According to LDA, TlCu3SeS (C2/m) (remark: doubtful: the cell and its end members may not have kept one structure) has a mixing enthalpy with respect to C2/m TlCu3Se2 and C2/m TlCu3S2 of 4.099 meV/atom.